Calculated properties

| Compound | Space group | System | Method | Remark | Result |
|---|---|---|---|---|---|
| (Zn, Hf)-codoped w-GaN with Zn on 8.33% and Hf on 8.33% of cation sites | - | σ = 0, monodomain, single SQS configuration, Ga40Zn4Hf4N48 | r2SCAN meta-GGA | the same calculation in r2SCAN+rVV10 missed its lab check | piezo coefficient d33 4.7 pm/V; piezo coefficient d31 -2.1 pm/V; piezo coefficient d15 -3.0 pm/V; substrate-clamped piezoelectric response d33,f along c 3.34 pm/V |
| amorphous InGaZnO4 with a low mass density of 5.24 g cm⁻³ | - | O atom (bonded to 1 In and 2 Ga at 1.84 to 2.11 Å) (the lower in coupling of 2 such), quenched structure 1, no defects | r2SCAN with semicore states | such values missed their lab check; a learned potential made the glass | ¹⁷O C_Q -5.01 MHz |
| gaseous Hf(NHMe)4 | - | name: tetrakis(methylamido)hafnium | PBE0-D3(BJ)//ωB97X-D3(BJ) | not checked against measurements | VIE 7.59 eV; IE_ad 7.16 eV |
| non-crystalline TiO2 with 4.1 surface OH groups per square nanometer | - | reaction [C4H9S]* + Ru(EtCp)2 → EtCp* + [C4H9S]Ru(EtCp) (Ru(EtCp)2 = bis(ethylcyclopentadienyl)ruthenium) at a full inhibitor layer of butanethiol (bound by BuSH + OH* → C4H9S* + H2O; 2.7 per nm²), less one molecule per cell,, 1.46 nm² supercell | HSE06-D3(BJ)//r2SCAN+rVV10 | not checked against measurements; a higher saddle may lie on the way; from a constrained structure, not a true saddle; one patch of a glass that a learned potential made; the constraint may raise the top; the products lie above the transition state | apparent barrier (transition state vs. separated reactants) 1.35 eV |
| hexagonal Zr | No. 194 | hafnium on a zirconium site at an I2-type (0001) stacking fault | RPBE on r2SCAN geometries | not checked against measurements | E_seg at the site nearest the fault plane, negative for binding 0.010 eV; minimum segregation energy among sites near the fault, negative if attractive 0.003 eV |
| the gas-phase ion-pair formation e⁻ + AlMe2(AsH3) → AlMe2⁻ + AsH3⁺ + e⁻ | - | - | ωB97M-V//ωB97X-D3(BJ) | not checked against measurements | 0 K thermochemical limit for the reaction 9.02 eV |
| hexagonal WC | No. 187 | - | r2SCAN meta-GGA | not checked against measurements | bulk ballistic conductance per unit area along [0001] at 300 K 0.221 ×10¹⁵ S/m² |
| single F atom inserted into amorphous MoN | - | in one cell, at the highest saddle of the easiest endless path, with nearby atoms Mo 2.07, Mo 2.13, N 2.26, N 2.30, N 2.35, Mo 2.40, Mo 2.56 Å away | r2SCAN meta-GGA | a learned potential made the glass | Bader charge QB of fluorine -0.76 e; rough estimate of the partial volume of fluorine 4.7 Å³; max. displacement u_max of the host atoms (reached by N) 0.42 Å |
| 2×1-reconstructed Si(001), otherwise H-terminated | - | reaction SiHCl(g) → SiHCl* (addition to dangling bonds; the Si atom bridges the two sites) at the two atoms of one dimer (bare Si and bare Si), 2.36 nm² surface cell | r2SCAN+rVV10 | - | final-state Si–Si bond length for the shorter of the two newly formed bonds 2.31 Å; product r(Si–Si), max of 2 new bonds 2.31 Å |
| IrCl* + H* → Ir* + HCl* on IrAl(110) (mixed Al/Ir termination) | - | - | RPBE//rev-vdW-DF2 | - | barrier height from the separately adsorbed reactants 1.87 eV |
| MoOCl2 on Si-terminated Mo5Si3(110) | - | - | r2SCAN+rVV10//rev-vdW-DF2 | the same calculation in rev-vdW-DF2 missed its lab check on binding energies | Gibbs adsorption energy within the harmonic approximation at 200 °C and 10 Pa -2.56 eV; Gibbs adsorption energy within the harmonic approximation at 300 °C and 10 Pa -2.25 eV; Gibbs adsorption energy within the harmonic approximation at 400 °C and 10 Pa -1.93 eV |
| ScCp3 adsorbed on Sc/Si-terminated ScSi(010) (axes c < a < b) | - | - | detailed balance with unit sticking on r2SCAN+rVV10//rev-vdW-DF2 | the same calculation in rev-vdW-DF2 missed its lab check on binding energies | log10 k_des (s⁻¹) at 200 °C 0.6; log10 k_des (s⁻¹) at 300 °C 3.5; log10 k_des (s⁻¹) at 400 °C 5.5 |